At the r2SCAN+D3(BJ) level, neutral Nb_Mo in MoNbS4 (#187) (under -1.2% of biaxial strain in the (0001) plane, 24-atom cell) (remark: doubtful) shows a density of states within about 0.4 eV of the Fermi energy of 0.471 states/eV per atom.